Computed values

tungstic oxide [Pbcn, #60], (001) biaxial strain, ε∥ = -3%, ε⊥ = 0 / r²SCAN / energy relative to the unstrained cell 11.59 meV/atom / mean in-plane stress, positive in tension -4.285 GPa
Pb₃Te₂Br₂ [C2/m, #12], under biaxial strain of -0.75% in the (001) plane / PET-MAD-S 1.6 (machine-learned potential) / energy relative to the unstrained cell 0.624 meV/atom / mean in-plane stress, positive in tension -0.346 GPa